Within r²SCAN+rVV10, BiCu3SnS4 (P1) is found to have a formation enthalpy of -0.36 eV/atom.